First-principles data

cadmium tin nitride (CdSnN₂) (I-42d, #122) by PET-OMat-S (machine-learned potential) => V/N 16.1 Å³/atom
GaAgBr₄ (C2, #5) by PBEsol => average ε∞ 3.634, n∞ (orientational average) 1.906